Compound  Space group  System  Theory  Remark  Result
reaction Ru(C6H6)(tmm)* → Ru(CH2C(CH)CH2)(C6H6)* + H* on Ru(0001) precovered with 7.5 NH per nm²  -  1.59 nm² cell, tmm: trimethylenemethane  harmonic transition-state theory on optB88-vdW//rev-vdW-DF2  the same calculation in rev-vdW-DF2 missed its lab check on clean surfaces' barriers; the layer has a lower arrangement that the search missed; any barrier to entering the layer is left out; may be too fast, as any rise to the separated fragments isn't counted  log10 of the unblocked reaction probability per gas-surface encounter at 300 °C (no blocking by the layer) -2.7
4H-SiC  -  P replacing Si paired with Ti replacing Si, 4H polytype, charge 0, C1 symmetry, local vibrational mode: the only one, mostly of atoms other than the defect's P, in a phonon gap  r2SCAN  its lab check passed, but had no case like this  harmonic wavenumber 672 1/cm; harmonic wavenumber for ¹²C → ¹³C isotopic substitution at a site 1.76 Å from the P atom of the defect 655 1/cm
gaseous Ga(CF3)3  -  name: tris(trifluoromethyl)gallium  G0W0@ωB97X-D3(BJ)//ωB97X-D3(BJ)  not checked against measurements  IE of occupied level 8, numbered from the top with degenerate levels merged 20.7 eV; IE of occupied level 9, numbered from the top with degenerate levels merged 23.8 eV; IE of occupied level 10, numbered from the top with degenerate levels merged 28.5 eV; IE of occupied level 11, numbered from the top with degenerate levels merged 38.4 eV; IE of occupied level 12, numbered from the top with degenerate levels merged 41.0 eV
AlN(10-10) (clean surface)  -  Cl atom (bonded to Al of the surface) of reacted SiHCl3 (split into Cl2HSi (on Al and N) and Cl (on Al)), surface coverage 1.08 nm⁻²  PBEsol ΔSCF on r2SCAN+rVV10 geometries  not checked against measurements; other products may be lower  ΔBE(Cl 2p3/2) vs. Cl bonded to Si in SiHCl3(g) -2.68 eV
rutile GeO2  P42/mnm  La on Ge's site  DD-RSH-CAM  a charge may not be stable; less sure for a partly filled d or f shell; the host's gap may be too wide; this method missed its lab check  (+/0) defect level above the top of the valence band 1.38 eV; donor ionization energy (+/0) 3.81 eV; acceptor ionization energy (0/-) 1.70 eV; (0/-) defect level below the bottom of the conduction band 3.49 eV
C-type Y2O3  -  Cu replacing Y, charge -1, spin 1/2, on the Y site with 6 O at a mean 2.28 Å, about C1 symmetry, nucleus: Y with 6 O at 2.24 to 2.32 Å, 3.29 Å from the atom with the most spin  DD-PBE0 on HSE06 geometries  hardly checked against measurements for such a metal; the isotropic part lacks core polarization  isotropic HFCC of ⁸⁹Y 1.14 MHz; Y-89 axial HFCC b (A∥ = a_iso + 2b) -0.12 MHz
CuAl2  I4/mcm  vanadium replacing Cu  RPBE on r2SCAN geometries  not checked against measurements  solution energy of V relative to bulk V and bulk Cu 1.05 eV
oxidative attack of aqueous H2O2, together with NH3, on the Ge–Si bond of the SiGe model cluster Ge(SiH3)2(OH)-SiH3  -  alternative pathway (not the lowest found), stepwise oxidation, +3 explicit H2O, 1 M etchant preassociated  LC-ωPBE-D3(BJ)/SMD//B3LYP-D4  this method missed its lab check; the vibrations don't confirm a saddle; ωB97M-V's barriers for Ge and SiGe are far above those from measured etch rates  Gibbs energy of activation at 25 °C taken as the largest increase from the reactants or any preceding minimum 91.5 kJ/mol
In-Zn-O in the amorphous phase (In:Zn at. ratio 1:5)  -  O atom (neighbours Zn at 1.94 Å (which has 4 O), Zn at 1.94 Å (4 O), Zn at 2.10 Å (5 O), In at 2.23 Å (6 O)), pristine structure from quench run 3, 1 eV line broadening, absolute energy scale set by the measured peak of ZnO  LAK with a full core hole on r2SCAN geometries  such values missed their lab check; a learned potential made the glass  onset energy of the oxygen K-edge NEXAFS spectrum at the 0.25 Mb level 532.00 eV; spectral centroid Ec of the oxygen K-edge absorption in the range 528 to 548 eV 538.46 eV; E_peak (O K-edge XAS, peak 1 of 3) 534.5 eV; energy of the 2nd of 3 maxima in the oxygen K-edge X-ray absorption spectrum 537.7 eV; energy position of peak 3 of 3 in the O K-edge absorption spectrum 543.6 eV
TiF4 adsorbed on Al-terminated Al3Ti(110) precovered with 5.7 C2H5 per nm²  -  1.4 nm² cell  r2SCAN+rVV10//rev-vdW-DF2  the same calculation in rev-vdW-DF2 missed its lab check on clean surfaces; the surface itself rearranges; the layer rearranges into a higher form than its reference, and a lower one may exist; an adsorbed state may be short-lived  Ead (negative = bound) -1.13 eV; coverage-induced change in adsorption energy from the clean surface (positive if weaker) 1.56 eV
amorphous Ga2O3  -  Ga atom (with a share of the trapped electrons; neighbours O at 1.87, 1.96 and 2.02 Å; nearest metal Ga at 2.53 Å; 5.79 Å from the defect) at interstitial H (charge -1; as a hydroxyl; nearest metals Ga at 2.5 Å, Ga at 2.5 Å, Ga at 2.7 Å, Ga at 2.9 Å and Ga at 3.1 Å)  r2SCAN ΔSCF  not checked against measurements; a learned potential made the glass; metals trap two of the electrons; without the cell's charged background, about 0.2 eV higher per unit of positive charge  ΔEB(Ga 2p) with respect to the pristine-film Ga average -0.62 eV
Nb4N3  I4/mmm  Bi impurity, element-rich limits at μi = μi(pure element) or where a vacancy formation energy reaches zero, other compounds neglected  RPBE on r2SCAN geometries  the same calculation in r2SCAN missed its lab check; this route is in doubt  Nb-rich equilibrium activation enthalpy of diffusion via V_Nb, with its most stable site as the zero of energy 4.31 eV; activation energy for Nb-vacancy-mediated diffusion at equilibrium under N-rich conditions, referenced to the most stable site 2.94 eV